First-principles data

Q: What does BEEF-vdW give for Zn substituting for Al (site 2 of 2) in Ga2Al3N5 in Imm2 (1 in 15) (remark: doubtful: it includes the strain energy of another functional's geometry)?
A: The substitution energy is 4.50 eV.

Task: estimate the DFT (PBEsol) result for ZnAgMn(100) in P4/nmm (4.2 Å slab) (remark: doubtful: the cell's symmetry or starting geometry may have kept it from a lower structure).
Answer: density of states within about 0.2 eV of the Fermi level 0.518 states/eV per atom, spin polarisation near the Fermi level 4.41 % and largest spin moment on one atom 1.793 μB

Q: What does HSE06 hybrid DFT give for a platinum-on-iridium substitution (site 1 of 2) in IrBa in P6₃/mmc (substituted fraction x = 1/16) (remark: doubtful: the cell isn't fully relaxed)?
A: The density of states within about 0.4 eV of the Fermi level is 0.773 states/eV per atom.

Q: What does optPBE-vdW give for Sn₃GaPt₂Ca₂ in Cm (remark: doubtful: it includes the strain energy of another functional's geometry)?
A: The energy of formation is -0.72 eV/atom.

Task: estimate the DFT (PBEsol) result for a (100)-oriented film of Sc₅GeS₅ (~11 Å thick, indexed on the ordered crystal's axes, outermost Sc replaced by In).
Answer: density of states within about 0.2 eV of the Fermi level 0.127 states/eV per atom

Task: estimate the DFT (PBEsol) result for Ni₃CoFe(110) in Cmcm (13.8 Å slab).
Answer: net moment 1.28 μB/atom

Task: estimate the DFT (PBEsol) result for a (001)-oriented film of NiCo₂ (t_film ≈ 10 Å, surface ∥ parent {100}_cubic, outermost Co → Ru).
Answer: net moment 1.29 μB/atom

Task: estimate the r2SCAN meta-GGA result for a neutral aluminum vacancy defect (4-fold site) in Al₃NiRh₂TiHf₂ in Amm2 (calculated in a cell of 27 atoms).
Answer: mean outward shift of the defect site's first shell of neighbours -0.061 Å and largest shift of a host atom 0.130 Å